First-principles data

LaAuOS in Cmme, at 600 K by r2SCAN → median mean free path (MFP) of heat-conducting phonons 6.1 nm, median speed of heat-carrying phonons 1.8 km/s, median phonon scattering time for heat-carrying modes 3.8 ps
Ga₂Se₂S in Cc, #9, at a temperature of 600 K by r2SCAN → median mean free path (MFP) of heat-conducting phonons 38 nm, median speed of heat-carrying phonons 2.0 km/s, median phonon scattering time for heat-carrying modes 17 ps
Mg₂GeS₄ in I-42m, #121, at a temperature of 300 K by r2SCAN → median mean free path (MFP) of heat-conducting phonons 45 nm, median speed of heat-carrying phonons 2.5 km/s, median phonon scattering time for heat-carrying modes 17 ps
δ′-Ti2N in I41/amd, at 600 K by r2SCAN → median mean free path (MFP) of heat-conducting phonons 53 nm, median speed of heat-carrying phonons 4.2 km/s, median phonon scattering time for heat-carrying modes 11 ps
YCuS₂ in P3m1, #156, at a temperature of 300 K by r2SCAN → median mean free path (MFP) of heat-conducting phonons 45 nm, median speed of heat-carrying phonons 2.6 km/s, median phonon scattering time for heat-carrying modes 15 ps
Mg₃PdO₂(BO₃)₂ in C2/m, #12, at a temperature of 300 K by r2SCAN → median mean free path (MFP) of heat-conducting phonons 48 nm, median speed of heat-carrying phonons 4.0 km/s, median phonon scattering time for heat-carrying modes 12 ps
SrAc₂H₄S₂ in I4/mmm, #139, at a temperature of 300 K by r2SCAN → median mean free path (MFP) of heat-conducting phonons 58 nm, median speed of heat-carrying phonons 2.2 km/s, median phonon scattering time for heat-carrying modes 26 ps
yttrium thiophosphate in P-1, #2, at a temperature of 600 K by r2SCAN+rVV10 → median mean free path (MFP) of heat-conducting phonons 13 nm, median speed of heat-carrying phonons 2.1 km/s, median phonon scattering time for heat-carrying modes 5.7 ps
ZrSeS in P21/m, at 600 K by r2SCAN+rVV10 → median mean free path (MFP) of heat-conducting phonons 26 nm, median speed of heat-carrying phonons 3.0 km/s, median phonon scattering time for heat-carrying modes 10 ps
alpha-titanium aluminum carbide 312, at a temperature of 600 K by r2SCAN → median mean free path (MFP) of heat-conducting phonons 20 nm, median speed of heat-carrying phonons 3.4 km/s, median phonon scattering time for heat-carrying modes 5.8 ps
Ti5Ge3 in P63/mcm, at 300 K by r2SCAN → median mean free path (MFP) of heat-conducting phonons 44 nm, median speed of heat-carrying phonons 3.1 km/s, median phonon scattering time for heat-carrying modes 15 ps
BaScSe₂F in P4/mmm, #123, at a temperature of 300 K by r2SCAN → median mean free path (MFP) of heat-conducting phonons 8.8 nm, median speed of heat-carrying phonons 2.7 km/s, median phonon scattering time for heat-carrying modes 2.4 ps